| Compound | System | Method | Remark | Result |
|---|---|---|---|---|
| aqueous Si-Ge scission with HF₂⁻ as the etching species (SiH₂(GeH₃)-GeH₃ cluster for SiGe) | 2 additional explicit water molecules, 1 M etchant, associative mechanism | ωB97M-V/C-PCM//B3LYP-D4 | this method missed its lab check | Gibbs free energy of the reactant complex relative to the separated reactants at 25 °C 35.8 kJ/mol; G(TS1) − G(separated reactants) for Si–F formation at 25 °C 57.3 kJ/mol; free-energy difference at 25 °C (first intermediate, an adduct, minus separated reactants) 50.1 kJ/mol; ΔG(IM2) relative to isolated reactants (bond cleaved, new group on central atom, T = 25 °C) 71.7 kJ/mol; Gibbs energy ΔG at 25 °C of the third TS referenced to the separated reactants (Si–F bond formation accompanied by 2 hydrogen transfers) 83.6 kJ/mol; relative Gibbs energy of the post-reaction complex (25 °C, separated reactants as zero) -51.2 kJ/mol |
| Si–Si bond-breaking reaction between HF and the silicon model molecule SiH₃-SiH₃ in H2O solution | 2 additional explicit water molecules, 1 M etchant, associative mechanism | DLPNO-CCSD(T)/CBS//B3LYP-D4 plus ωB97M-V/SMD solvation | this method missed its lab check | Gibbs free energy of the reactant complex relative to the separated reactants at 25 °C 30.5 kJ/mol; free energy of activation from the separated reactants to the first transition state at 25 °C (Si–F bond formation with 2 hydrogen transfers) 131.4 kJ/mol; ΔG(INT) vs. separated reactants (adduct, 25 °C) 125.2 kJ/mol; ΔG(separated reactants → TS2) at 25 °C (H transfer with Si–Si bond breaking) 131.0 kJ/mol; relative Gibbs energy of the post-reaction complex (25 °C, separated reactants as zero) -59.5 kJ/mol |
| the aqueous cleavage of the Si-Si bond of Si(SiH3)2F-SiH3 (a cluster model of silicon) by HF with H3O⁺ | 3 further explicit waters, etchant at 1 mol/L, its parts already together, associative path | ωB97M-V/SMD//B3LYP-D4 | this method missed its lab check | Gibbs free energy of the reactant complex relative to the separated reactants at 25 °C 33.4 kJ/mol; ΔG(INT) vs. separated reactants (adduct, 25 °C) 54.3 kJ/mol; Gibbs energy at 25 °C of the second activated complex (Si–Si bond scission and 3 hydrogen transfers) taking the separated reactants as zero 126.4 kJ/mol; relative Gibbs energy of the post-reaction complex (25 °C, separated reactants as zero) -80.2 kJ/mol |
| F⁻-induced Sc–N bond scission in the ScN model cluster ScCl₂(H₂O)-NHSc(OH)₂(H₂O) in water | 3 additional explicit waters, etchant concentration 1 mol/L, via initial coordination of the entering group to the metal | ωB97M-V/C-PCM//B3LYP-D4 | this method missed its lab check; includes the metal's uptake of water; the metal may hold too few waters; forms with a further bridge, which can be much lower, were left out | Gibbs free energy of the reactant complex relative to the separated reactants at 25 °C -130.8 kJ/mol; G(TS1) − G(separated reactants) for Sc–F formation at 25 °C -93.1 kJ/mol; free energy at 25 °C of the intermediate with the bond unbroken and a new non-aqua ligand on the metal centre, relative to the isolated reactants -168.9 kJ/mol; free energy of the second transition state (Sc–N bond breaking and hydrogen transfer) with respect to the isolated reactants at 25 °C -93.4 kJ/mol; relative Gibbs energy of the post-reaction complex (25 °C, separated reactants as zero) -221.6 kJ/mol |
| the aqueous cleavage of the Si-O bond of Si-OH at a bridgehead of the cage Si(OSiH2O)3SiH (a cluster model of SiO2) by water | 3 further explicit waters, in pure water, associative path | LC-ωPBE-D3(BJ)/SMD//B3LYP-D4 | this method missed its lab check | Gibbs free energy of the reactant complex relative to the separated reactants at 25 °C 16.0 kJ/mol; free-energy difference at 25 °C (first intermediate, an adduct, minus separated reactants) 50.1 kJ/mol; Gibbs free energy change from the separated reactants to the second intermediate, an adduct, at 25 °C 83.7 kJ/mol; G(INT3, adduct) − G(separated reactants) at 25 °C 46.8 kJ/mol; ΔG_TS4 relative to the sum of the isolated reactants (Si-O scission, T = 25 °C) 50.2 kJ/mol; relative Gibbs energy of the post-reaction complex (25 °C, separated reactants as zero) 16.3 kJ/mol |
| Si–Si bond cleavage in the silicon cluster model SiH₃-SiH₃ by NH₂O⁻ in aqueous solution | 3 additional explicit water molecules, 1 M etchant, associative mechanism | DLPNO-CCSD(T)/CBS//B3LYP-D4 plus ωB97M-V/SMD solvation | this method missed its lab check | Gibbs free energy of the reactant complex relative to the separated reactants at 25 °C 23.6 kJ/mol; free-energy difference at 25 °C (first intermediate, an adduct, minus separated reactants) 11.4 kJ/mol; ΔG(IM2) relative to isolated reactants (bond cleaved, new group on central atom, T = 25 °C) 45.1 kJ/mol; ΔG(TS3, H transfer) vs. separated reactants at 25 °C 49.1 kJ/mol; relative Gibbs energy of the post-reaction complex (25 °C, separated reactants as zero) -74.9 kJ/mol |
| aqueous oxidation of the Si-Sb bond of SiH2(OH)-SbH2 (a cluster model of antimony-doped silicon) by peracetic acid with HF | concerted oxidation pathway, 3 extra explicit waters, 1 mol L⁻¹ pre-associated etchant | ωB97M-V/C-PCM//B3LYP-D4 | this method missed its lab check | Gibbs free energy of the reactant complex relative to the separated reactants at 25 °C 25.6 kJ/mol; Gibbs energy of the transition state relative to the separated reactants (Si-O forms, Sb-O forms, Si-Sb breaks, O-O breaks and 5 H transfers, 25 °C) 81.6 kJ/mol; relative Gibbs energy of the post-reaction complex (25 °C, separated reactants as zero) -433.6 kJ/mol |
| the aqueous cleavage of the Si-O bond of SiH(SiH3)2-OH (a cluster model of silicon) by OH⁻ | 3 further explicit waters, etchant at 1 mol/L, associative path | PBE0-D3(BJ)/SMD//B3LYP-D4 | this method missed its lab check | Gibbs free energy of the reactant complex relative to the separated reactants at 25 °C -15.2 kJ/mol; G(TS1) − G(separated reactants) for Si–O formation at 25 °C 39.7 kJ/mol; ΔG(INT) vs. separated reactants (adduct, 25 °C) 20.0 kJ/mol; free energy of the second transition state (Si–O bond breaking and hydrogen transfer) with respect to the isolated reactants at 25 °C 40.5 kJ/mol; relative Gibbs energy of the post-reaction complex (25 °C, separated reactants as zero) -15.4 kJ/mol |
| Ge(OH)F₂-SiH₃ + HO₂⁻ reaction in aqueous solution (Ge–Si bond oxidation, SiGe cluster model) | with 3 extra water molecules treated explicitly, 1 mol L⁻¹ etchant, oxidation via a multistep mechanism | LC-ωPBE-D3(BJ)/SMD//B3LYP-D4 | this method missed its lab check | Gibbs free energy of the reactant complex relative to the separated reactants at 25 °C -12.5 kJ/mol; free energy of activation from the separated reactants to the first transition state at 25 °C (Ge–O bond formation with 2 hydrogen transfers) 16.2 kJ/mol; free-energy difference at 25 °C (first intermediate, an adduct, minus separated reactants) 13.5 kJ/mol; G_rel of Int2 (bond cleaved without replacement, T = 25 °C, isolated reactants as zero) -75.9 kJ/mol; Gibbs energy of the third transition state relative to the separated reactants (2 Ge-O bonds form and O-O breaks, 25 °C) 4.3 kJ/mol; relative Gibbs energy of the post-reaction complex (25 °C, separated reactants as zero) -506.4 kJ/mol |
| aqueous-phase reaction of HF₂⁻ with GeH₂(GeH₃)-GeH₃ (Ge cluster model) that breaks the Ge-Ge bond | adduct-free direct pathway, 1 M etchant, 6 added explicit waters | r²SCAN-D4/SMD//B3LYP-D4 | this method missed its lab check | Gibbs free energy of the reactant complex relative to the separated reactants at 25 °C 33.5 kJ/mol; G_rel of the intermediate after bond scission and attachment of a new group to the center (25 °C, reference: separated reactants) 143.4 kJ/mol; free energy of the hydrogen-transfer transition state TS2 with respect to the isolated reactants at 25 °C 145.6 kJ/mol; relative Gibbs energy of the post-reaction complex (25 °C, separated reactants as zero) 43.6 kJ/mol |
| HF-mediated Ga–As bond scission in the GaAs model cluster Ga(OH)₂(H₂O)-AsH₂ in water | without additional explicit water molecules, etchant 1 mol L⁻¹, route in which the metal binds the incoming group first | DLPNO-CCSD(T)/CBS//B3LYP-D4 plus ωB97M-V/SMD solvation | this method missed its lab check; includes the metal's uptake of water; the metal may hold too few waters | Gibbs free energy of the reactant complex relative to the separated reactants at 25 °C 0.6 kJ/mol; Gibbs free energy ΔG of transition state 1 (where Ga–F forms, Ga–O breaks and H is transferred) relative to the reactants at infinite separation at 25 °C 36.1 kJ/mol; ΔG for forming the first intermediate, with the bond unbroken and a new non-water ligand on the metal, from the separate reactants at 25 °C -30.3 kJ/mol; TS2 free energy vs. free reactants (2 H transfers, 25 °C) 64.5 kJ/mol; Gibbs free energy change at 25 °C from the separated reactants to the second intermediate, with the bond intact and a new non-water ligand on the metal center -5.0 kJ/mol; relative Gibbs energy of the post-reaction complex (25 °C, separated reactants as zero) -13.2 kJ/mol |
| Si-N bond breaking by acid hydrolysis (H₃O⁺ in water, Si3N4 cluster model SiF₃-N(SiH₃)₂) | no additional explicit waters, 1 M etchant, associative pathway | ωB97M-V/C-PCM//B3LYP-D4 | this method missed its lab check; with so few waters the separated reactants lie too high, so the etchant seems too reactive | Gibbs free energy of the reactant complex relative to the separated reactants at 25 °C 32.3 kJ/mol; G(TS1) − G(separated reactants) for Si–O formation at 25 °C 27.1 kJ/mol; ΔG(INT) vs. separated reactants (adduct, 25 °C) 2.0 kJ/mol; free energy of the second transition state (Si–N bond breaking and hydrogen transfer) with respect to the isolated reactants at 25 °C 85.5 kJ/mol; relative Gibbs energy of the post-reaction complex (25 °C, separated reactants as zero) -67.4 kJ/mol |
| H₃PO₄-mediated Cd–Se bond scission in the CdSe model cluster Cd(OH)(H₂O)₂-SeH in water | adduct-free direct pathway, 1 M etchant, 3 added explicit waters | LC-ωPBE-D3(BJ)/SMD//B3LYP-D4 | this method missed its lab check; includes the metal's uptake of water; the metal may hold too few waters | Gibbs free energy of the reactant complex relative to the separated reactants at 25 °C -55.8 kJ/mol; Gibbs energy of the transition state relative to the separated reactants (2 Cd-O bonds form and Cd-Se breaks, 25 °C) -8.1 kJ/mol; relative Gibbs energy of the post-reaction complex (25 °C, separated reactants as zero) -19.9 kJ/mol |
| the aqueous cleavage of the Si-H bond of Si(SiH3)2(OH)-H (a cluster model of silicon) by water (helped by NH3) | 3 further explicit waters, etchant at 1 mol/L, associative path | ωB97M-V/SMD//B3LYP-D4 | this method missed its lab check | Gibbs free energy of the reactant complex relative to the separated reactants at 25 °C 19.6 kJ/mol; Gibbs free energy of the first transition state (Si-O bond formation and H transfer) relative to the separated reactants at 25 °C 46.9 kJ/mol; free-energy difference at 25 °C (first intermediate, an adduct, minus separated reactants) 42.8 kJ/mol; ΔG(IM2) relative to isolated reactants (bond cleaved, new group on central atom, T = 25 °C) 64.0 kJ/mol; relative Gibbs energy of the post-reaction complex (25 °C, separated reactants as zero) -49.2 kJ/mol |
| the aqueous cleavage of the Si-O bond of Si(CH3)2(OH)-OH (a cluster model of a low-k organosilicate) by OH⁻ | 3 further explicit waters, etchant at 1 mol/L, associative path | DLPNO-CCSD(T)/CBS//B3LYP-D4 plus ωB97M-V/SMD solvation | this method missed its lab check | Gibbs free energy of the reactant complex relative to the separated reactants at 25 °C 0.9 kJ/mol; G(TS1) − G(separated reactants) for Si–O formation at 25 °C 65.0 kJ/mol; ΔG(INT) vs. separated reactants (adduct, 25 °C) 55.8 kJ/mol; Gibbs free energy change ΔG on going from the separated reactants to the second TS (Si–O scission) at 25 °C 64.7 kJ/mol; relative Gibbs energy of the post-reaction complex (25 °C, separated reactants as zero) -2.5 kJ/mol |
| aqueous cleavage of the Ge-Ge bond of GeH3-GeH3 (a cluster model of germanium) by NH2O⁻ | adduct-free direct pathway, 1 M etchant, 3 added explicit waters | PBE0-D3(BJ)/SMD//B3LYP-D4 | this method missed its lab check | Gibbs free energy of the reactant complex relative to the separated reactants at 25 °C 27.2 kJ/mol; G_rel of the intermediate after bond scission and attachment of a new group to the center (25 °C, reference: separated reactants) 80.2 kJ/mol; ΔG(TS2, Ge–O formation + H transfer) vs. separated reactants at 25 °C 119.4 kJ/mol; relative Gibbs energy of the post-reaction complex (25 °C, separated reactants as zero) 48.1 kJ/mol |
| aqueous HCl-assisted H₂O₂ oxidation of the Ge-H bond of GeH₂(SiH₃)-H, a cluster model for SiGe | concerted oxidation pathway, 3 extra explicit waters, 1 mol L⁻¹ pre-associated etchant | ωB97M-V/SMD//B3LYP-D4 | this method missed its lab check | Gibbs free energy of the reactant complex relative to the separated reactants at 25 °C 27.8 kJ/mol; relative Gibbs energy of the post-reaction complex (25 °C, separated reactants as zero) -348.9 kJ/mol |
| aqueous-phase oxidation of Ga(OH)₂(H₂O)-AsH₂ (a model cluster for GaAs) with H₂O₂ at the Ga-As bond | with 6 extra water molecules treated explicitly, 1 mol L⁻¹ etchant, oxidation via a multistep mechanism | r²SCAN-D4/SMD//B3LYP-D4 | this method missed its lab check; includes the metal's uptake of water; the metal may hold too few waters | Gibbs free energy of the reactant complex relative to the separated reactants at 25 °C -21.4 kJ/mol; Gibbs energy of the first transition state relative to the separated reactants (Ga-O forms, Ga-O breaks and 2 H transfers, 25 °C) 18.9 kJ/mol; free energy at 25 °C of the intermediate with the bond unbroken and a new non-aqua ligand on the metal centre, relative to the isolated reactants -18.6 kJ/mol; G_rel of TS2 (As–O formation, Ga–As and O–O scission, H-transfer, 25 °C, zero at isolated reactants) 33.3 kJ/mol; relative Gibbs energy of the post-reaction complex (25 °C, separated reactants as zero) -323.0 kJ/mol |
| oxidation of the Si-Si bond of cluster-model silicon, SiH₃-SiH₃, by the HO₂⁻ ion in water | with 2 extra water molecules treated explicitly, 1 mol L⁻¹ etchant, oxidation via a multistep mechanism | LC-ωPBE-D3(BJ)/SMD//B3LYP-D4 | this method missed its lab check | Gibbs free energy of the reactant complex relative to the separated reactants at 25 °C 33.0 kJ/mol; G(TS1) − G(separated reactants) for Si–O formation at 25 °C 35.0 kJ/mol; free energy of the intermediate before bond cleavage with respect to the isolated reactants at 25 °C 35.9 kJ/mol; ΔG(TS2) vs. separated reactants (Si–O forming, Si–Si and O–O breaking, 25 °C) 85.2 kJ/mol; relative Gibbs energy of the post-reaction complex (25 °C, separated reactants as zero) -482.4 kJ/mol |
| the aqueous cleavage of the Si-O bond of Si(NH2)2(OH)-OSiH3 (a cluster model of silicon oxynitride) by HF with H3PO4 | 3 further explicit waters, etchant at 1 mol/L, its parts already together, associative path | ωB97M-V/C-PCM//B3LYP-D4 | this method missed its lab check | Gibbs free energy of the reactant complex relative to the separated reactants at 25 °C 6.1 kJ/mol; free-energy difference at 25 °C (first intermediate, an adduct, minus separated reactants) -43.5 kJ/mol; free energy of the hydrogen-transfer transition state TS2 with respect to the isolated reactants at 25 °C -37.9 kJ/mol; Gibbs free energy change from the separated reactants to the second intermediate, an adduct, at 25 °C -71.1 kJ/mol; free-energy change at 25 °C on going from the isolated reactants to the third transition state (formation of the Si-O bond) -29.0 kJ/mol; G(INT3, adduct) − G(separated reactants) at 25 °C -58.0 kJ/mol |
| aqueous cleavage of the Si-Si bond of Si(OH)3-SiH2CH3 (a cluster model of carbon-doped silicon) by HF | 3 additional explicit water molecules, 1 M etchant, associative mechanism | r²SCAN-D4/SMD//B3LYP-D4 | this method missed its lab check | Gibbs free energy of the reactant complex relative to the separated reactants at 25 °C 12.6 kJ/mol; G(TS1) − G(separated reactants) for Si–F formation at 25 °C 53.4 kJ/mol; ΔG(INT) vs. separated reactants (adduct, 25 °C) 44.2 kJ/mol; Gibbs energy at 25 °C of the second activated complex (Si–Si bond scission and 3 hydrogen transfers) taking the separated reactants as zero 97.0 kJ/mol; relative Gibbs energy of the post-reaction complex (25 °C, separated reactants as zero) -113.6 kJ/mol |
| aqueous cleavage of the Si-H bond of SiH(NH2)2-H (a cluster model of hydrogen-rich nitride or polysilazane) by F⁻ | 3 additional explicit water molecules, 1 M etchant, associative mechanism | DLPNO-CCSD(T)/CBS//B3LYP-D4 plus ωB97M-V/SMD solvation | this method missed its lab check | Gibbs free energy of the reactant complex relative to the separated reactants at 25 °C 35.0 kJ/mol; free energy of activation from the separated reactants to the first transition state at 25 °C (Si–O bond formation with 2 hydrogen transfers) 95.0 kJ/mol; free-energy difference at 25 °C (first intermediate, an adduct, minus separated reactants) 11.6 kJ/mol; ΔG‡(TS2) with respect to the separated reactants for Si–F bond formation at 25 °C 69.3 kJ/mol; Gibbs free energy change from the separated reactants to the second intermediate, an adduct, at 25 °C 38.7 kJ/mol; free energy of the third transition state (Si-H bond breaking) with respect to the isolated reactants at 25 °C 91.7 kJ/mol |
| the aqueous cleavage of the Hf-N bond of Hf(OH)3-NH2 (a cluster model of the oxidised surface of a nitride of Hf) by water | 3 further explicit waters, in pure water, hydrolysis | r²SCAN-D4/SMD//B3LYP-D4 | this method missed its lab check; includes the metal's uptake of water; the metal may hold too few waters | Gibbs free energy of the reactant complex relative to the separated reactants at 25 °C -122.5 kJ/mol; activation free energy ΔG‡ for breaking the Hf-N bond at 25 °C (referenced to infinitely separated reactants) -75.8 kJ/mol; relative Gibbs energy of the post-reaction complex (25 °C, separated reactants as zero) -112.7 kJ/mol |
| the aqueous cleavage of the Si-N bond of Si(OH)3-NHSi(OH)3 (a cluster model of silicon nitride) by HF with H3PO4 | 3 further explicit waters, etchant at 1 mol/L, its parts already together, associative path | r²SCAN-D4/SMD//B3LYP-D4 | this method missed its lab check | Gibbs free energy of the reactant complex relative to the separated reactants at 25 °C 10.3 kJ/mol; ΔG(INT) vs. separated reactants (adduct, 25 °C) -14.5 kJ/mol; Gibbs free energy change ΔG on going from the separated reactants to the second TS (Si–N scission) at 25 °C -13.2 kJ/mol; relative Gibbs energy of the post-reaction complex (25 °C, separated reactants as zero) -77.4 kJ/mol |
| aqueous cleavage of the Si-O bond of SiF-O at a bridgehead of the cage Si(OSiH2O)3SiH (a cluster model of SiO2) by HF2⁻ | 3 additional explicit water molecules, 1 M etchant, associative mechanism | PBE0-D3(BJ)/SMD//B3LYP-D4 | this method missed its lab check | Gibbs free energy of the reactant complex relative to the separated reactants at 25 °C 29.8 kJ/mol; G(TS1) − G(separated reactants) for Si–F formation at 25 °C 54.2 kJ/mol; ΔG(INT) vs. separated reactants (adduct, 25 °C) 22.8 kJ/mol; free energy of the second transition state (Si–O bond breaking and hydrogen transfer) with respect to the isolated reactants at 25 °C 44.7 kJ/mol; relative Gibbs energy of the post-reaction complex (25 °C, separated reactants as zero) -8.3 kJ/mol |
| H₃O⁺-assisted hydrolysis of Zn(OH)(H₂O)₂–SeH (a cluster mimicking ZnSe) at the Zn–Se bond in water | extra explicit H2O: 3, etchant: 1 mol/L, reaction type: hydrolysis | PBE0-D3(BJ)/SMD//B3LYP-D4 | this method missed its lab check; includes the metal's uptake of water; the metal may hold too few waters | Gibbs free energy of the reactant complex relative to the separated reactants at 25 °C -46.8 kJ/mol; activation free energy ΔG‡ for breaking the Zn-Se bond at 25 °C (referenced to infinitely separated reactants) 8.0 kJ/mol; relative Gibbs energy of the post-reaction complex (25 °C, separated reactants as zero) -8.8 kJ/mol |
| NH₃-assisted hydrolysis of the Si–Si bond in the silicon cluster model Si(SiH₃)₂(OH)-SiH₃ in aqueous solution | adduct-free direct pathway, 1 M etchant, 3 added explicit waters | ωB97M-V/C-PCM//B3LYP-D4 | this method missed its lab check | Gibbs free energy of the reactant complex relative to the separated reactants at 25 °C 22.0 kJ/mol; ΔG(TS1) vs. separated reactants (Si-O forms, Si-Si breaks, H transfer, 25 °C) 64.9 kJ/mol; G_rel of the intermediate after bond scission and attachment of a new group to the center (25 °C, reference: separated reactants) 43.2 kJ/mol; free energy of the hydrogen-transfer transition state TS2 with respect to the isolated reactants at 25 °C 45.7 kJ/mol; relative Gibbs energy of the post-reaction complex (25 °C, separated reactants as zero) -67.8 kJ/mol |
| the aqueous cleavage of the Si-O bond of SiF3-OSi(OH)3 (a cluster model of SiO2) by HF | 4 further explicit waters, etchant at 1 mol/L, associative path | LC-ωPBE-D3(BJ)/SMD//B3LYP-D4 | this method missed its lab check | Gibbs free energy of the reactant complex relative to the separated reactants at 25 °C 16.3 kJ/mol; Gibbs free energy of the first transition state (Si-F bond formation and H transfer) relative to the separated reactants at 25 °C 27.2 kJ/mol; free-energy difference at 25 °C (first intermediate, an adduct, minus separated reactants) -9.9 kJ/mol; ΔG‡(TS2) with respect to the separated reactants for Si–O bond formation at 25 °C 18.2 kJ/mol; Gibbs free energy change from the separated reactants to the second intermediate, an adduct, at 25 °C 4.1 kJ/mol; G(INT3, adduct) − G(separated reactants) at 25 °C -6.8 kJ/mol |
| Ge–N bond breaking by acid (H₃O⁺) hydrolysis at an oxidized germanium nitride surface in water (cluster model: GeF₃-NH₂) | 3 additional explicit water molecules, 1 M etchant, associative mechanism | r²SCAN-D4/SMD//B3LYP-D4 | this method missed its lab check | Gibbs free energy of the reactant complex relative to the separated reactants at 25 °C 29.9 kJ/mol; G(TS1) − G(separated reactants) for Ge–O formation at 25 °C 32.4 kJ/mol; free-energy difference at 25 °C (first intermediate, an adduct, minus separated reactants) 5.7 kJ/mol; Gibbs free energy change from the separated reactants to the second intermediate, an adduct, at 25 °C -33.4 kJ/mol; free-energy change at 25 °C on going from the isolated reactants to the third transition state (formation of the Ge-O bond) -18.9 kJ/mol; G(INT3, adduct) − G(separated reactants) at 25 °C -77.5 kJ/mol |
| the aqueous cleavage of the Si-O bond of SiF3-OSi(OH)3 (a cluster model of SiO2) by H3PO4 | 2 further explicit waters, etchant at 1 mol/L, associative path | r²SCAN-D4/SMD//B3LYP-D4 | this method missed its lab check | Gibbs free energy of the reactant complex relative to the separated reactants at 25 °C 4.3 kJ/mol; G(TS1) − G(separated reactants) for Si–O formation at 25 °C 10.4 kJ/mol; free-energy difference at 25 °C (first intermediate, an adduct, minus separated reactants) -5.9 kJ/mol; ΔG‡(TS2) with respect to the separated reactants for Si–O bond formation at 25 °C 21.1 kJ/mol; Gibbs free energy change from the separated reactants to the second intermediate, an adduct, at 25 °C 13.2 kJ/mol; TS3 Gibbs energy vs. free reactants (2 H transfers, 25 °C) 37.4 kJ/mol |
| reaction in which water breaks the Si-F bond of aqueous Si(OH)₃-F | associative mechanism, in pure water, 2 extra water molecules treated explicitly | LC-ωPBE-D3(BJ)/SMD//B3LYP-D4 | this method missed its lab check | Gibbs free energy of the reactant complex relative to the separated reactants at 25 °C 12.7 kJ/mol; G(TS1) − G(separated reactants) for Si–O formation at 25 °C 42.3 kJ/mol; free-energy difference at 25 °C (first intermediate, an adduct, minus separated reactants) 38.4 kJ/mol; Gibbs free energy change from the separated reactants to the second intermediate, an adduct, at 25 °C 63.9 kJ/mol; ΔG‡(TS3) relative to separated reactants (Si–F scission + 2 H transfers, 25 °C) 78.7 kJ/mol; relative Gibbs energy of the post-reaction complex (25 °C, separated reactants as zero) 36.2 kJ/mol |